Relaxed structures from a DFT study of the gas-phase ligand exchange MoO2(acac)2 + SiH2Cl2 → MoO2(acac)Cl + SiH2ClOC(CH3)(CHC(CH3)(O)); acac: acetylacetonate

They can include metastable forms and fragments. Learned potentials proposed many of the starting structures.

The products' complex (10 C, 2 Cl, 16 H, 1 Mo, 6 O and 1 Si atoms, singlet), relaxed in ωB97X-D3(BJ):
36
pbc="F F F"
Mo 2.315 1.214 0.482
C -0.997 0.586 2.936
H -0.245 0.495 3.727
H -0.986 1.617 2.551
H -2.003 0.379 3.332
C -0.73 -0.351 1.803
O -1.662 -0.323 0.875
C 0.393 -1.142 1.731
H 1.134 -1.097 2.528
C 0.571 -2.058 0.648
C 1.834 -2.849 0.509
H 2.395 -2.902 1.45
H 2.465 -2.328 -0.23
H 1.602 -3.852 0.126
O -0.312 -2.212 -0.237
C 0.769 -0.509 -3.192
H 0.001 -0.267 -3.938
H 1.771 -0.433 -3.64
H 0.63 -1.546 -2.848
C 0.692 0.39 -1.996
O 1.615 0.179 -1.113
C -0.327 1.318 -1.841
H -1.091 1.4 -2.612
C -0.49 2.033 -0.64
C -1.736 2.827 -0.393
H -1.536 3.638 0.32
H -2.486 2.142 0.039
H -2.151 3.225 -1.329
O 0.362 1.998 0.309
O 3.278 -0.093 0.882
O 3.286 2.31 -0.294
Cl 2.099 2.07 2.614
Si -2.111 -1.436 -0.358
H -2.615 -2.724 0.147
H -1.731 -1.247 -1.764
Cl -4.004 -0.449 -0.582
